Task: estimate the r²SCAN+DMFT at 600 K with a fixed double counting result for thorium cobalt boride (ThCo4B) [#191] (double counting: fixed, kelvin: 600).
Answer: magnetic-ion contribution to the states at the poorer edge of the DMFT gap (0 if there is no gap or a wide band sets it) 0.00 %

Q: What does r²SCAN+rVV10 give for KSr4Au2Si2Cl3 [#166]?
A: The mean atomic volume is 27.1 Å^3/atom.

Task: estimate the r²SCAN+rVV10 result for Sc2Te2Se [#15].
Answer: formation enthalpy -1.56 eV atom⁻¹

Task: estimate the GW (G0W0@r²SCAN) result for GeSi7 [#186] (start: r²SCAN).
Answer: theoretical electronic band gap 0.95 eV

Q: What does r2SCAN give for CaLaCoCuGe2N2 [#25]?
A: The crystallographic density Dx is 6.27 g/cc, the signed distance to the hull of all other phases (positive above) is 33 meV/atom, the atomization energy per atom is 4.71 eV atom⁻¹ and the N(EF) is 0.25 per eV per atom.

Task: estimate the r2SCAN result for zirconium aluminum silicide (Zr2AlSi) [#38].
Answer: net magnetization 0.00 μB per atom

Task: estimate the the study of doping limits (r²SCAN, against HSE06's band edges) result for barium holmium copper telluride (BaHoCuTe3) [#63].
Answer: p-type dopability limit above the valence band edge -0.33 eV and n-type doping limit below the conduction band minimum 0.35 eV

Task: estimate the r2SCAN result for gadolinium copper oxide (Gd15CuO24) [#148].
Answer: mean atomic volume 15.4 Å^3/atom

Q: What does r²SCAN+rVV10 give for potassium sodium niobium telluride (KNaNb2Te4) [#58]?
A: The net magnetization is 0.00 μB per atom.

Q: What does PBEsol give for LaZr4Ru3Sn [P4/nmm]?
A: The formation enthalpy is -0.60 eV atom⁻¹.

Q: What does r²SCAN+rVV10 give for Nb4C3Sb2 [#164]?
A: The formation enthalpy is -0.52 eV atom⁻¹.

Q: What does r²SCAN+U give for Ge2VO6 [#15]?
A: The mean atomic volume is 12.6 Å^3/atom.

Task: estimate the r2SCAN result for Na2AlO2 [R-3m].
Answer: modulus of rigidity (G) 27 GPa and Young's modulus of elasticity 73 GPa

Q: What does r²SCAN+rVV10 give for the Rh-Bi compound RhBi3 [#62]?
A: The mean atomic volume is 27.0 Å^3/atom.

Task: estimate the r2SCAN result for a (101) slab of Al3GeP2 [#119].
Answer: surface formation energy 0.86 J m-2

Q: What does r²SCAN+rVV10 give for the Ba-La-Bi compound Ba2La2Bi3 [#1] (remark: the magnetic order is undecided)?
A: The maximum local magnetic moment is 0.25 Bohr magnetons, the Js is 0.04 T, the magnitude of the spin polarization at the Fermi level is 66 % and the energetic preference for ferromagnetism over the lowest-lying alternative ordering is 1 meV per magnetic atom.